{"compound": "Cd₂SbAt", "space_group": "I4̄2d", "method": "r²SCAN+rVV10 shifted to the HSE06 gap", "calculated optical absorption onset relative to E_g [eV]": 0.07, "photon energy at which the direct absorption coefficient reaches 10 μm⁻¹ [eV]": 2.26, "direct optical absorption coefficient α at λ = 589 nm [per μm]": 7.7, "ideal solar cell efficiency η (thickness L = 0.5 μm, direct absorption) [%]": 29.0}
{"compound": "MgCoFe₂Ti₃(PO₄)₆", "space_group": "P1", "method": "r²SCAN+U shifted to the HSE06 gap", "calculated optical absorption onset relative to E_g [eV]": 0.00, "photon energy at which the direct absorption coefficient reaches 10 μm⁻¹ [eV]": 1.55, "direct optical absorption coefficient α at λ = 589 nm [per μm]": 0.83, "ideal solar cell efficiency η (thickness L = 0.5 μm, direct absorption) [%]": 12.1}
{"compound": "Na₂NiO₃", "space_group": "Fddd", "method": "r²SCAN+U shifted to the HSE06 gap", "calculated optical absorption onset relative to E_g [eV]": 0.21, "photon energy at which the direct absorption coefficient reaches 10 μm⁻¹ [eV]": 2.82, "direct optical absorption coefficient α at λ = 589 nm [per μm]": 0.00, "ideal solar cell efficiency η (thickness L = 0.5 μm, direct absorption) [%]": 7.6}
{"compound": "AgPd₂F₆", "space_group": "C2/m", "method": "r²SCAN shifted to the HSE06 gap", "calculated optical absorption onset relative to E_g [eV]": 0.24, "photon energy at which the direct absorption coefficient reaches 10 μm⁻¹ [eV]": 1.79, "direct optical absorption coefficient α at λ = 589 nm [per μm]": 34, "ideal solar cell efficiency η (thickness L = 0.5 μm, direct absorption) [%]": 24.3}
{"compound": "InRuO₄", "space_group": "P2₁/c", "method": "r²SCAN shifted to the HSE06 gap", "calculated optical absorption onset relative to E_g [eV]": 0.16, "photon energy at which the direct absorption coefficient reaches 10 μm⁻¹ [eV]": 2.21, "direct optical absorption coefficient α at λ = 589 nm [per μm]": 4.7, "ideal solar cell efficiency η (thickness L = 0.5 μm, direct absorption) [%]": 21.7}
{"compound": "SrCo(PO₄)₂", "space_group": "P1̄", "method": "r²SCAN+U shifted to the HSE06 gap", "calculated optical absorption onset relative to E_g [eV]": 0.13, "photon energy at which the direct absorption coefficient reaches 10 μm⁻¹ [eV]": 1.10, "direct optical absorption coefficient α at λ = 589 nm [per μm]": 13, "ideal solar cell efficiency η (thickness L = 0.5 μm, direct absorption) [%]": 27.6}
{"compound": "TbErCF₂", "space_group": "P3m1", "method": "r²SCAN shifted to the HSE06 gap", "remark": "4f levels left out", "calculated optical absorption onset relative to E_g [eV]": 0.18, "photon energy at which the direct absorption coefficient reaches 10 μm⁻¹ [eV]": 2.23, "direct optical absorption coefficient α at λ = 589 nm [per μm]": 3.7, "ideal solar cell efficiency η (thickness L = 0.5 μm, direct absorption) [%]": 18.5}
{"compound": "Sr₅Ca₃Mn₅Ti₃O₂₄", "space_group": "P1", "method": "r²SCAN+U shifted to the HSE06 gap", "calculated optical absorption onset relative to E_g [eV]": 0.28, "photon energy at which the direct absorption coefficient reaches 10 μm⁻¹ [eV]": 2.80, "direct optical absorption coefficient α at λ = 589 nm [per μm]": 0.00, "ideal solar cell efficiency η (thickness L = 0.5 μm, direct absorption) [%]": 14.2}
{"compound": "La₂ZrSe₅", "space_group": "Pnma", "method": "r²SCAN+rVV10 shifted to the HSE06 gap", "calculated optical absorption onset relative to E_g [eV]": 0.43, "photon energy at which the direct absorption coefficient reaches 10 μm⁻¹ [eV]": 2.50, "direct optical absorption coefficient α at λ = 589 nm [per μm]": 5.4, "ideal solar cell efficiency η (thickness L = 0.5 μm, direct absorption) [%]": 19.7}
{"compound": "Tl2AgCuS2", "space_group": "Ibam", "method": "r²SCAN+rVV10 shifted to the HSE06 gap", "calculated optical absorption onset relative to E_g [eV]": 0.34, "photon energy at which the direct absorption coefficient reaches 10 μm⁻¹ [eV]": 1.53, "direct optical absorption coefficient α at λ = 589 nm [per μm]": 23, "ideal solar cell efficiency η (thickness L = 0.5 μm, direct absorption) [%]": 21.7}
{"compound": "Sr₂Cu₂HfSe₅", "space_group": "C2/m", "method": "r²SCAN shifted to the HSE06 gap", "calculated optical absorption onset relative to E_g [eV]": 0.25, "photon energy at which the direct absorption coefficient reaches 10 μm⁻¹ [eV]": 2.53, "direct optical absorption coefficient α at λ = 589 nm [per μm]": 2.7, "ideal solar cell efficiency η (thickness L = 0.5 μm, direct absorption) [%]": 20.4}
{"compound": "CsCm₂Br₆", "space_group": "P3̄1m", "method": "r²SCAN+rVV10 shifted to the HSE06 gap", "calculated optical absorption onset relative to E_g [eV]": 0.00, "photon energy at which the direct absorption coefficient reaches 10 μm⁻¹ [eV]": 0.69, "direct optical absorption coefficient α at λ = 589 nm [per μm]": 1.4}
{"compound": "SiTeI", "space_group": "C2/m", "method": "r²SCAN+rVV10 shifted to the HSE06 gap", "calculated optical absorption onset relative to E_g [eV]": 0.15, "photon energy at which the direct absorption coefficient reaches 10 μm⁻¹ [eV]": 2.93, "direct optical absorption coefficient α at λ = 589 nm [per μm]": 1.5, "ideal solar cell efficiency η (thickness L = 0.5 μm, direct absorption) [%]": 21.9}
{"compound": "CsLiTiS₃", "space_group": "Cmcm", "method": "r²SCAN shifted to the HSE06 gap", "calculated optical absorption onset relative to E_g [eV]": 0.33, "photon energy at which the direct absorption coefficient reaches 10 μm⁻¹ [eV]": 2.60, "direct optical absorption coefficient α at λ = 589 nm [per μm]": 0.00, "ideal solar cell efficiency η (thickness L = 0.5 μm, direct absorption) [%]": 12.9}
{"compound": "C₁₅H₈BrNS₂", "space_group": "P1̄", "method": "r²SCAN+rVV10 shifted to the HSE06 gap", "calculated optical absorption onset relative to E_g [eV]": 0.01, "photon energy at which the direct absorption coefficient reaches 10 μm⁻¹ [eV]": 2.90, "direct optical absorption coefficient α at λ = 589 nm [per μm]": 0.00, "ideal solar cell efficiency η (thickness L = 0.5 μm, direct absorption) [%]": 6.5}
{"compound": "K₂NiTe₂", "space_group": "Immm", "method": "r²SCAN+rVV10 shifted to the HSE06 gap", "calculated optical absorption onset relative to E_g [eV]": 1.43, "photon energy at which the direct absorption coefficient reaches 10 μm⁻¹ [eV]": 2.93, "direct optical absorption coefficient α at λ = 589 nm [per μm]": 0.00, "ideal solar cell efficiency η (thickness L = 0.5 μm, direct absorption) [%]": 4.5}
{"compound": "RhTe₆Cl₃", "space_group": "R3̄c", "method": "r²SCAN shifted to the HSE06 gap + SOC", "calculated optical absorption onset relative to E_g [eV]": 0.25, "photon energy at which the direct absorption coefficient reaches 10 μm⁻¹ [eV]": 2.04, "direct optical absorption coefficient α at λ = 589 nm [per μm]": 11, "ideal solar cell efficiency η (thickness L = 0.5 μm, direct absorption) [%]": 26.1}
{"compound": "SrZnMnSe3", "space_group": "Cmcm", "method": "r²SCAN shifted to the HSE06 gap", "calculated optical absorption onset relative to E_g [eV]": 0.57, "photon energy at which the direct absorption coefficient reaches 10 μm⁻¹ [eV]": 3.73, "direct optical absorption coefficient α at λ = 589 nm [per μm]": 0.00, "ideal solar cell efficiency η (thickness L = 0.5 μm, direct absorption) [%]": 2.4}
{"compound": "EuHf(AsO₄)₂", "space_group": "C2", "method": "r²SCAN shifted to the HSE06 gap", "calculated optical absorption onset relative to E_g [eV]": 0.11, "photon energy at which the direct absorption coefficient reaches 10 μm⁻¹ [eV]": 2.37, "direct optical absorption coefficient α at λ = 589 nm [per μm]": 0.00, "ideal solar cell efficiency η (thickness L = 0.5 μm, direct absorption) [%]": 17.1}
{"compound": "La₅MnOs₃O₁₆", "space_group": "P1̄", "method": "r²SCAN+U shifted to the HSE06 gap", "calculated optical absorption onset relative to E_g [eV]": 0.41, "photon energy at which the direct absorption coefficient reaches 10 μm⁻¹ [eV]": 2.45, "direct optical absorption coefficient α at λ = 589 nm [per μm]": 0.16, "ideal solar cell efficiency η (thickness L = 0.5 μm, direct absorption) [%]": 14.6}
{"compound": "TlPaOS2", "space_group": "P4/mmm", "method": "r²SCAN shifted to the HSE06 gap + SOC", "calculated optical absorption onset relative to E_g [eV]": 0.04, "photon energy at which the direct absorption coefficient reaches 10 μm⁻¹ [eV]": 2.50, "direct optical absorption coefficient α at λ = 589 nm [per μm]": 2.4, "ideal solar cell efficiency η (thickness L = 0.5 μm, direct absorption) [%]": 20.7}
{"compound": "HgRh(SO4)2", "space_group": "P-1", "method": "r²SCAN shifted to the HSE06 gap", "calculated optical absorption onset relative to E_g [eV]": 0.13, "photon energy at which the direct absorption coefficient reaches 10 μm⁻¹ [eV]": 1.63, "direct optical absorption coefficient α at λ = 589 nm [per μm]": 0.00, "ideal solar cell efficiency η (thickness L = 0.5 μm, direct absorption) [%]": 18.6}
{"compound": "Rb₂VI₄Cl₂", "space_group": "C2/m", "method": "r²SCAN+U+rVV10 shifted to the HSE06 gap", "calculated optical absorption onset relative to E_g [eV]": 0.39, "photon energy at which the direct absorption coefficient reaches 10 μm⁻¹ [eV]": 1.80, "ideal solar cell efficiency η (thickness L = 0.5 μm, direct absorption) [%]": 23.4}
{"compound": "Ra₃Sc₂AmO₉", "space_group": "P3̄m1", "method": "r²SCAN shifted to the HSE06 gap", "calculated optical absorption onset relative to E_g [eV]": 0.10, "photon energy at which the direct absorption coefficient reaches 10 μm⁻¹ [eV]": 2.56, "direct optical absorption coefficient α at λ = 589 nm [per μm]": 2.6, "ideal solar cell efficiency η (thickness L = 0.5 μm, direct absorption) [%]": 25.5}